transition state of the gas-phase oxidative addition Rh(C2H4)2(acac) + GeH4 → RhH(C2H4)2(GeH3)(acac), singlet path; acac: acetylacetonate by ωB97X-D3(BJ) → Ge-H distance (breaking bond) 1.70 Å, Ge-H Mayer bond order (breaking bond) 0.52, Rh-Ge distance (forming bond) 2.64 Å, Rh-Ge Mayer bond order (forming bond) 0.46, Rh-H distance (forming bond) 1.68 Å, Rh-H Mayer bond order (forming bond) 0.42
Ta diffusion along the Σ11 (113)[1-10] symmetric tilt grain boundary in fcc Rh by DFT-PBEsol (remark: the same calculation in r2SCAN missed its lab check) → energy of the substitutional Ta above the most stable state of Ta there 0.00 eV, energy of the pair of substitutional Ta and a vacancy on Rh sites above the most stable state of Ta there 1.58 eV
Si-Si bond-breaking attack of NH2O⁻(aq) on the SiH2(OH)-SiH3 cluster model of silicon, 3 further explicit waters, etchant at 1 mol/L, associative path by ωB97M-V/SMD//B3LYP-D4 (remark: this method missed its lab check) → electronic energy of the product complex relative to the separated reactants -163.7 kJ/mol
quartz (silica) (space group P3221), phosphorus incorporated on the silicon sublattice next to a hydrogen interstitial, net spin 1 μB at charge +1 and 0 μB at charge 0, in a metastable form at charge +1 by DFT-HSE06 (remark: one charge is never the lowest (negative U); such energies were too low in their lab check) → vertical emission energy if radiative (electron capture at charge +1) 1.41 eV, vertical photoionization energy (hole release from charge +1) 6.42 eV
amorphous In-Zn oxide (In:Zn = 1:1), Zn atom (bonded to 5 O at 1.94 to 2.23 Å), defect-free, quenched sample 6 by HSE06 on r2SCAN geometries (remark: such values missed their lab check; a learned potential made the glass) → quadrupole coupling C_Q of ⁶⁷Zn -18.2 MHz
wurtzite zinc oxide, arsenic incorporated on the zinc sublattice, net spin 1 μB at charge +2 and 0 μB at charge +1 by DFT-r2SCAN (remark: one charge is never the lowest (negative U); one vibration describes it poorly; such values missed their lab check) → effective phonon energy (charge +2, along the +2/+1 configuration coordinate) 36 meV, effective phonon energy (charge +1, along the +2/+1 configuration coordinate) 25 meV
an extra Nb atom in hydrogenated amorphous silicon carbonitride (SiCN:H) with 39% H, mean over cells' lowest sites by DFT-r2SCAN (remark: not checked against measurements; the glass is a bond-switching model) → transition level above valence band (+2/+1) 0.63 eV, transition level above valence band (+1/0) 1.40 eV
potassium tantalate (space group Pm-3m), cubic perovskite structure, in shear on (110) along [1-10], other stresses relaxed by RPBE (remark: not checked against measurements; in r2SCAN an instability sets in before the peak) → engineering shear strain at the peak stress 28 %